Calculations on Sn3GeSi8 (P1) with r²SCAN (remark: doubtful: it includes the strain energy of another functional's geometry) yield a ΔE_mix vs. C2/m GeSi2 and C2/m SnSi2 of 8.777 meV atom⁻¹.